Relaxed structures from a DFT study of interstitial Li at the C core of the 90° Shockley partial in SiC (F-43m)

They can include metastable forms and reference structures, such as a clean host or a free molecule. Learned potentials proposed many of the starting structures, and made any amorphous part.

The defect in the dipole's cell (C288LiSi288, net moment 1 μB), relaxed in r2SCAN:
577
Lattice="15.0888 -15.1411 0.0158 16.9147 15.1411 -0.0209 0 0 12.3218" pbc="T T T"
Si 17.459 -12.285 0.011
Si 13.838 -9.777 0.009
C 8.445 -7.875 0.015
C 13.822 -7.884 0.006
Si 15.606 -7.255 0.006
C 15.641 -5.367 0.006
C 20.924 -5.384 0.007
Si 22.697 -4.794 0.025
Si 6.602 -4.691 0.011
Si 17.425 -4.739 0.005
C 17.528 -2.851 0.003
C 22.748 -2.903 0.028
C 27.845 -2.918 0.008
C 6.525 -2.801 0.005
C 12.194 -2.824 0.001
Si 2.875 -2.194 0.01
Si 14.031 -2.2 0.003
C 2.615 -0.308 0.032
C 14.292 -0.316 0.004
Si 0.811 0.322 0.003
Si 6.051 0.362 0.016
C 16.28 2.21 -0.001
C 27.267 2.158 0.003
Si 18.076 2.843 -0.003
Si 29.048 2.833 -0.008
Si 12.827 2.896 0
C 18.157 4.734 0
C 23.553 4.704 0.031
C 12.869 4.763 0.006
Si 25.361 5.347 0.005
Si 14.632 5.376 0.003
Si 19.949 5.36 0.006
C 9.34 7.241 -0.002
C 14.638 7.255 0.006
C 19.969 7.256 0.002
Si 11.104 7.849 0.02
Si 16.402 7.887 0
Si 21.756 7.895 0.007
C 11.081 9.715 0.048
C 16.364 9.775 -0.004
C 21.731 9.794 -0.005
Si 12.828 10.352 0.006
Si 18.128 10.41 -0.008
C 18.03 12.299 -0.016
Si 14.472 12.905 -0.017
Si 10.915 0.497 0.138
Si 23.573 2.808 0.109
Si 24.519 -2.329 0.173
C 25.061 -0.497 0.612
Si 8.816 0.504 1.165
C 26.593 -0.494 1.318
C 9.409 -2.732 1.448
C 13.052 -12.935 1.545
Si 14.816 -12.294 1.549
C 14.738 -10.407 1.548
C 20.031 -10.368 1.53
Si 16.506 -9.771 1.547
C 11.13 -7.885 1.546
C 16.49 -7.886 1.545
C 21.775 -7.883 1.538
Si 12.93 -7.252 1.548
Si 18.259 -7.253 1.544
C 12.964 -5.353 1.547
C 18.288 -5.372 1.545
C 7.55 -5.294 1.547
Si 20.061 -4.76 1.548
Si 9.369 -4.658 1.508
Si 14.769 -4.731 1.547
C 20.143 -2.875 1.543
C 14.875 -2.84 1.549
Si 11.338 -2.152 1.526
Si 16.687 -2.208 1.543
C 22.164 -0.398 1.51
C 16.927 -0.321 1.53
Si 18.737 0.309 1.513
Si 30.177 0.312 1.512
C 3.261 2.229 1.533
C 13.65 2.219 1.542
C 18.964 2.197 1.527
C 8.45 2.318 1.466
Si 15.427 2.848 1.542
Si 20.792 2.803 1.537
Si 4.983 2.903 1.516
Si 10.203 2.945 1.525
C 15.499 4.736 1.542
C 20.852 4.707 1.538
C 26.246 4.67 1.537
C 10.221 4.794 1.539
Si 6.697 5.4 1.508
Si 11.991 5.379 1.545
Si 17.276 5.368 1.541
C 17.293 7.26 1.54
C 22.667 7.259 1.549
Si 13.749 7.871 1.548
Si 19.072 7.893 1.54
C 13.714 9.749 1.549
C 19.041 9.788 1.535
Si 15.463 10.394 1.536
Si 20.821 10.434 1.534
C 15.37 12.28 1.524
Si 17.11 12.93 1.523
C 16.887 14.821 1.518
Si 11.135 -9.799 1.551
Si 23.546 -7.297 1.551
Si 7.546 -7.224 1.559
C 23.541 -5.447 1.561
Si 25.29 -4.841 1.627
C 3.824 -2.811 1.554
Si 21.916 -2.29 1.564
Si 26.965 -2.332 1.556
Si 5.611 -2.142 1.568
C 5.336 -0.256 1.613
C 11.757 -0.299 1.59
Si 3.481 0.344 1.563
Si 13.501 0.327 1.56
Si 26.28 2.735 1.555
Si 22.652 5.344 1.573
C 11.99 7.243 1.557
C 25.261 -2.994 1.717
C 24.39 2.114 1.665
Si 23.914 0.234 1.872
C 9.093 -0.277 2.893
Si 8.602 -2.103 3.021
C 29.278 -0.336 3.011
Si 21.329 0.265 3.033
Si 27.405 0.265 2.966
Si 7.58 2.946 3.014
C 7.581 4.801 3.042
C 15.715 -12.927 3.088
Si 17.466 -12.286 3.092
C 12.051 -10.421 3.087
C 17.395 -10.403 3.086
Si 13.836 -9.78 3.087
Si 19.15 -9.761 3.081
C 8.443 -7.881 3.095
C 13.823 -7.888 3.086
C 19.131 -7.889 3.083
Si 15.607 -7.256 3.085
Si 20.894 -7.277 3.081
Si 10.238 -7.227 3.083
C 15.643 -5.368 3.085
C 20.901 -5.419 3.087
C 10.257 -5.302 3.07
Si 22.667 -4.852 3.095
Si 12.081 -4.703 3.087
Si 17.427 -4.737 3.084
Si 6.653 -4.633 3.093
C 22.675 -3.025 3.095
C 17.53 -2.851 3.082
C 27.847 -2.903 3.103
C 12.163 -2.806 3.096
C 6.645 -2.668 3.091
Si 2.867 -2.197 3.088
Si 14.022 -2.193 3.092
Si 19.316 -2.228 3.081
C 2.623 -0.306 3.087
C 14.295 -0.31 3.113
C 19.54 -0.338 3.06
Si 0.824 0.323 3.07
Si 10.867 0.346 3.091
Si 16.098 0.321 3.09
C 11.017 2.237 3.06
C 16.289 2.21 3.078
C 21.661 2.154 3.094
C 27.247 2.164 3.064
C 5.823 2.351 3.068
Si 18.087 2.841 3.075
Si 29.037 2.822 3.06
Si 12.793 2.853 3.077
C 12.849 4.735 3.084
C 18.163 4.735 3.077
C 23.547 4.686 3.127
Si 25.354 5.335 3.085
Si 9.344 5.397 3.074
Si 14.621 5.361 3.082
Si 19.957 5.359 3.082
C 14.631 7.244 3.085
C 9.339 7.251 3.083
C 19.979 7.264 3.078
Si 11.108 7.845 3.103
Si 16.397 7.882 3.08
Si 21.771 7.911 3.084
C 11.09 9.7 3.13
C 16.36 9.77 3.076
C 21.762 9.833 3.075
Si 12.827 10.356 3.095
Si 18.125 10.407 3.073
C 18.025 12.296 3.064
Si 14.465 12.916 3.056
Si 6.015 0.501 3.215
Si 23.532 2.765 3.191
Si 24.354 -2.35 3.269
C 23.842 -0.512 3.731
Si 8.108 0.51 4.25
C 22.304 -0.505 4.409
C 26.732 -0.38 4.548
C 8.439 2.32 4.549
C 13.04 -12.938 4.621
Si 14.811 -12.299 4.627
C 14.735 -10.41 4.628
C 20.03 -10.364 4.63
Si 11.152 -9.777 4.628
Si 16.505 -9.774 4.627
C 11.14 -7.872 4.622
C 16.487 -7.888 4.626
C 21.778 -7.882 4.622
Si 18.257 -7.255 4.623
Si 23.547 -7.287 4.639
Si 7.545 -7.226 4.635
Si 12.936 -7.247 4.624
C 12.97 -5.353 4.622
C 18.284 -5.377 4.625
C 23.544 -5.432 4.646
C 7.55 -5.298 4.632
Si 20.056 -4.769 4.624
Si 9.366 -4.661 4.622
Si 14.773 -4.73 4.625
C 20.132 -2.894 4.623
C 3.807 -2.829 4.622
C 14.883 -2.843 4.625
C 9.402 -2.734 4.619
Si 21.9 -2.333 4.614
Si 26.959 -2.273 4.633
Si 16.693 -2.206 4.622
Si 5.576 -2.143 4.628
C 16.937 -0.32 4.623
Si 3.419 0.336 4.646
Si 13.436 0.338 4.648
Si 18.734 0.314 4.606
Si 30.155 0.31 4.57
C 3.254 2.229 4.622
C 13.64 2.221 4.621
C 18.952 2.205 4.617
Si 15.426 2.845 4.618
Si 20.773 2.822 4.62
Si 26.342 2.812 4.634
Si 4.979 2.909 4.62
Si 10.197 2.899 4.598
C 15.497 4.734 4.621
C 20.843 4.721 4.625
C 26.28 4.714 4.619
C 10.217 4.766 4.609
Si 22.647 5.349 4.645
Si 6.699 5.398 4.594
Si 11.986 5.368 4.627
Si 17.277 5.365 4.619
C 11.988 7.236 4.639
C 17.291 7.256 4.619
C 22.665 7.264 4.628
Si 13.749 7.865 4.627
Si 19.071 7.887 4.619
C 13.716 9.741 4.628
C 19.038 9.781 4.613
Si 15.463 10.395 4.615
Si 20.815 10.425 4.612
C 15.369 12.286 4.602
Si 17.11 12.932 4.601
C 16.889 14.824 4.583
Si 25.299 -4.828 4.685
C 25.276 -2.973 4.742
Si 11.296 -2.154 4.652
C 5.163 -0.282 4.681
C 11.575 -0.269 4.695
C 24.559 2.144 4.736
Si 24.988 0.261 4.951
C 7.825 -0.283 5.961
Si 21.507 0.258 6.043
Si 8.321 -2.136 6.093
C 19.632 -0.339 6.104
C 29.36 -0.339 6.125
Si 27.569 0.265 6.08
C 21.694 2.158 6.136
C 5.874 2.256 6.144
Si 7.589 2.933 6.102
C 7.58 4.789 6.128
Si 9.346 5.384 6.148
C 18.03 12.299 6.145
Si 14.471 12.907 6.143
C 15.709 -12.927 6.17
Si 17.459 -12.285 6.172
C 12.056 -10.413 6.169
C 17.395 -10.398 6.168
Si 13.839 -9.776 6.169
Si 19.148 -9.743 6.163
C 8.444 -7.877 6.176
C 13.823 -7.883 6.167
C 19.136 -7.871 6.164
Si 15.607 -7.254 6.167
Si 20.905 -7.257 6.162
Si 10.243 -7.236 6.163
C 15.643 -5.365 6.167
C 20.925 -5.383 6.168
C 10.272 -5.326 6.15
Si 22.697 -4.792 6.183
Si 6.602 -4.69 6.17
Si 12.091 -4.714 6.162
Si 17.428 -4.735 6.165
C 22.751 -2.905 6.185
C 27.844 -2.917 6.169
C 6.525 -2.801 6.166
C 12.194 -2.824 6.161
C 17.535 -2.847 6.163
Si 2.875 -2.194 6.171
Si 14.031 -2.199 6.163
Si 19.329 -2.223 6.153
C 2.615 -0.308 6.192
C 14.292 -0.315 6.164
Si 0.812 0.322 6.164
Si 16.088 0.322 6.152
Si 6.051 0.362 6.177
C 16.282 2.211 6.16
C 27.272 2.161 6.161
C 11.073 2.344 6.154
Si 18.081 2.843 6.155
Si 23.544 2.766 6.208
Si 29.049 2.833 6.151
Si 12.827 2.896 6.161
C 18.158 4.734 6.162
C 23.551 4.69 6.184
C 12.869 4.764 6.167
Si 25.355 5.341 6.161
Si 14.632 5.376 6.163
Si 19.95 5.356 6.163
C 9.341 7.24 6.159
C 14.638 7.255 6.167
C 19.969 7.255 6.162
Si 11.104 7.85 6.181
Si 16.402 7.887 6.16
Si 21.756 7.897 6.163
C 11.081 9.715 6.21
C 16.364 9.775 6.156
C 21.731 9.795 6.155
Si 12.827 10.353 6.167
Si 18.128 10.409 6.153
Si 24.519 -2.325 6.332
Si 10.915 0.498 6.299
C 25.054 -0.496 6.768
Si 8.816 0.504 7.326
C 26.59 -0.491 7.476
C 9.41 -2.731 7.609
C 22.17 -0.389 7.643
C 8.45 2.318 7.627
C 13.052 -12.935 7.706
Si 14.816 -12.294 7.71
C 14.738 -10.406 7.709
C 20.031 -10.368 7.691
Si 11.138 -9.797 7.709
Si 16.507 -9.771 7.708
C 11.131 -7.883 7.706
C 16.49 -7.886 7.706
C 21.776 -7.883 7.699
Si 12.931 -7.251 7.708
Si 18.26 -7.252 7.705
Si 23.546 -7.297 7.712
Si 7.547 -7.221 7.716
C 12.965 -5.352 7.708
C 18.289 -5.371 7.705
C 23.541 -5.447 7.721
C 7.551 -5.292 7.707
Si 20.062 -4.758 7.707
Si 9.369 -4.657 7.668
Si 14.77 -4.73 7.707
C 20.145 -2.872 7.702
C 3.824 -2.811 7.715
C 14.876 -2.839 7.709
Si 21.918 -2.284 7.711
Si 26.965 -2.33 7.715
Si 11.339 -2.151 7.687
Si 16.689 -2.207 7.7
Si 5.611 -2.142 7.728
C 16.931 -0.32 7.686
Si 3.481 0.344 7.724
Si 13.502 0.327 7.72
Si 18.745 0.309 7.652
Si 30.176 0.312 7.67
C 3.261 2.229 7.694
C 13.65 2.219 7.702
C 18.967 2.199 7.691
Si 26.285 2.738 7.702
Si 15.427 2.849 7.701
Si 20.795 2.806 7.686
Si 4.983 2.904 7.677
Si 10.203 2.945 7.686
C 15.499 4.737 7.703
C 20.853 4.71 7.704
C 26.249 4.674 7.696
C 10.221 4.794 7.7
Si 6.697 5.4 7.669
Si 11.991 5.379 7.706
Si 17.276 5.368 7.701
Si 22.652 5.353 7.712
C 11.99 7.243 7.718
C 17.293 7.26 7.701
C 22.668 7.265 7.705
Si 13.749 7.871 7.708
Si 19.072 7.893 7.7
C 13.714 9.749 7.71
C 19.042 9.789 7.696
Si 15.463 10.394 7.697
Si 20.821 10.434 7.695
C 15.37 12.28 7.684
Si 17.11 12.93 7.683
C 16.887 14.821 7.678
Si 25.29 -4.84 7.787
C 5.336 -0.256 7.774
C 11.758 -0.299 7.751
C 24.398 2.119 7.795
C 25.26 -2.992 7.878
Si 23.913 0.24 8.022
C 9.094 -0.276 9.054
Si 21.293 0.232 9.141
Si 27.409 0.265 9.118
C 15.715 -12.927 9.249
C 12.051 -10.421 9.248
C 17.395 -10.403 9.247
Si 13.837 -9.78 9.247
Si 19.15 -9.761 9.242
C 13.823 -7.888 9.246
C 19.13 -7.889 9.244
Si 15.606 -7.256 9.246
Si 20.894 -7.277 9.242
Si 10.242 -7.221 9.243
C 15.642 -5.369 9.245
C 20.901 -5.418 9.247
C 10.259 -5.299 9.231
Si 12.082 -4.702 9.247
Si 17.425 -4.739 9.244
C 17.527 -2.853 9.242
Si 2.867 -2.197 9.249
Si 19.31 -2.236 9.238
Si 8.603 -2.103 9.182
C 2.623 -0.306 9.248
C 19.523 -0.344 9.215
C 29.279 -0.336 9.17
Si 0.824 0.323 9.23
Si 16.099 0.32 9.246
C 11.017 2.237 9.221
C 16.288 2.21 9.239
C 27.243 2.165 9.222
C 5.823 2.351 9.229
Si 18.083 2.842 9.231
Si 29.038 2.823 9.22
Si 7.58 2.946 9.175
Si 12.793 2.853 9.237
C 12.849 4.735 9.245
C 18.163 4.736 9.239
C 7.581 4.801 9.203
Si 9.344 5.397 9.235
Si 14.621 5.361 9.243
Si 19.956 5.364 9.239
Si 25.369 5.353 9.241
C 14.631 7.244 9.246
C 9.339 7.251 9.244
C 19.979 7.267 9.24
Si 16.398 7.882 9.241
Si 21.771 7.913 9.243
C 16.361 9.77 9.237
C 21.763 9.833 9.235
Si 18.125 10.407 9.234
C 18.025 12.296 9.225
Si 14.466 12.915 9.216
Si 17.466 -12.286 9.253
C 8.447 -7.871 9.255
Si 22.667 -4.852 9.253
Si 6.654 -4.632 9.253
C 22.673 -3.022 9.252
C 27.848 -2.904 9.262
C 12.164 -2.805 9.257
C 6.646 -2.667 9.252
Si 14.023 -2.192 9.252
C 14.297 -0.31 9.273
Si 10.868 0.347 9.252
C 21.673 2.156 9.26
Si 23.578 2.855 9.27
C 23.556 4.727 9.276
Si 11.108 7.845 9.264
C 11.09 9.7 9.291
Si 12.827 10.355 9.255
Si 24.353 -2.355 9.429
Si 6.015 0.501 9.376
C 23.838 -0.509 9.907
Si 8.108 0.51 10.411
C 22.257 -0.535 10.561
C 26.749 -0.385 10.707
Si 30.156 0.31 10.73
Li 22.781 1.295 10.73
C 8.439 2.32 10.71
C 16.889 14.824 10.744
C 13.038 -12.939 10.782
Si 14.81 -12.3 10.788
C 14.734 -10.41 10.789
C 20.03 -10.364 10.791
Si 11.155 -9.775 10.789
Si 16.504 -9.774 10.788
C 11.14 -7.871 10.783
C 16.486 -7.89 10.787
C 21.777 -7.881 10.783
Si 18.256 -7.257 10.784
Si 23.546 -7.287 10.799
Si 7.547 -7.222 10.797
Si 12.936 -7.246 10.785
C 12.97 -5.353 10.783
C 18.282 -5.379 10.786
C 23.543 -5.43 10.807
C 7.55 -5.297 10.793
Si 20.052 -4.775 10.785
Si 25.299 -4.829 10.846
Si 9.367 -4.66 10.783
Si 14.772 -4.731 10.786
C 20.123 -2.899 10.785
C 3.807 -2.83 10.784
C 14.882 -2.844 10.786
C 9.403 -2.733 10.78
Si 21.891 -2.357 10.777
Si 26.964 -2.281 10.793
Si 11.296 -2.153 10.813
Si 16.69 -2.209 10.782
Si 5.576 -2.143 10.789
C 5.163 -0.282 10.842
C 16.933 -0.322 10.783
Si 3.419 0.335 10.807
Si 13.437 0.338 10.808
Si 18.723 0.312 10.764
C 3.254 2.229 10.782
C 13.639 2.221 10.782
C 18.947 2.203 10.777
Si 15.424 2.845 10.778
Si 20.747 2.84 10.78
Si 26.352 2.817 10.795
Si 4.979 2.909 10.781
Si 10.197 2.899 10.759
C 15.497 4.734 10.782
C 20.844 4.727 10.787
C 26.28 4.717 10.78
C 10.217 4.766 10.77
Si 6.699 5.398 10.755
Si 11.986 5.368 10.787
Si 17.276 5.365 10.78
Si 22.647 5.357 10.809
C 11.988 7.235 10.8
C 17.291 7.256 10.78
C 22.666 7.266 10.79
Si 13.749 7.865 10.788
Si 19.07 7.888 10.78
C 13.716 9.741 10.789
C 19.038 9.781 10.774
Si 15.463 10.395 10.776
Si 20.816 10.425 10.774
C 15.369 12.286 10.762
Si 17.111 12.931 10.762
C 25.276 -2.972 10.902
C 11.576 -0.269 10.855
C 24.559 2.163 10.904
Si 25.031 0.238 11.128
C 7.825 -0.283 12.122
Si 27.578 0.263 12.248
C 15.709 -12.927 12.331
C 12.054 -10.414 12.331
C 17.394 -10.399 12.329
Si 19.148 -9.744 12.324
C 19.135 -7.871 12.325
Si 20.904 -7.258 12.324
Si 10.244 -7.235 12.325
C 10.272 -5.326 12.311
Si 12.091 -4.714 12.323
Si 19.317 -2.238 12.32
Si 8.321 -2.136 12.254
C 19.599 -0.352 12.275
C 29.364 -0.34 12.287
Si 21.423 0.209 12.282
Si 16.087 0.321 12.315
C 21.696 2.138 12.288
C 5.874 2.256 12.305
C 11.073 2.344 12.315
Si 7.589 2.933 12.263
C 7.58 4.789 12.289
Si 9.346 5.385 12.309
